{"formula": "monoclinic Pt1 S4 Sn1", "sg": "P2/m, #10", "case": "nanosheet, 1L nanosheet", "xc": "PBE+D3(BJ)", "cleavage energy [J/m²]": 0.42}
{"formula": "tetragonal Ga1 Zr2", "sg": "I4/mcm, #140", "case": "(101)-oriented surface, thickness t = 10.5 Å", "xc": "DFT (PBE)", "remark": "doubtful: it includes the strain energy of another functional's geometry", "surface energy [J/m²]": 1.66}
{"formula": "orthorhombic barium metatantalate", "sg": "Pbam, #55", "xc": "DFT (PBEsol)", "lattice constant a [Å]": 6.087, "lattice constant b [Å]": 10.42, "lattice constant c [Å]": 3.918}
{"formula": "rhombohedral germanium monotelluride", "case": "(11-20)-oriented surface, thickness t = 4.2 Å", "xc": "LAK", "remark": "doubtful: it includes the strain energy of another functional's geometry", "surface energy [J/m²]": 0.15}
{"formula": "Co3NiSi8", "sg": "P-1", "xc": "DFT (PBEsol)", "density of states within about 0.4 eV of the Fermi level [states/eV per atom]": 0.262}
{"formula": "rutile-type CaBr2", "sg": "P42/mnm", "case": "(001) surface, 8.8 Å film", "xc": "SCAN", "ionization potential [eV]": 6.93}
{"formula": "tetragonal Ni1 Ru1 Si4", "sg": "P4/mmm, #123", "case": "(101)-oriented surface, thickness t = 12.7 Å", "xc": "PW91", "density of states within about 0.2 eV of the Fermi level [states/eV per atom]": 0.320}
{"formula": "CuAl2-type Ta2Ni", "xc": "DFT (PBE)", "formation energy [eV per atom]": -0.25}